HfSiO₄ (#141) by DFT (PBEsol) → theoretical minimum vertical band gap 5.834 eV
MnCo₂PtNi₄ (#123) by DFT (PBEsol) → single-crystal elastic constant C13 161.0 GPa, single-crystal elastic constant C33 310.7 GPa, single-crystal elastic constant C44 143.3 GPa, largest atomic spin magnetic moment 2.863 μB, ν_H 0.290, polycrystalline longitudinal sound velocity 5.600 km s⁻¹
In2GaP2As (Cm) by MACE-MPA-0 (machine-learned potential) → E_form -0.3 eV per atom
VMo₂ (#139) by WC → N(E) within ~0.2 eV of E_F 0.524 states/eV per atom, Fermi velocity averaged over the Fermi surface 6.665 10⁵ m/s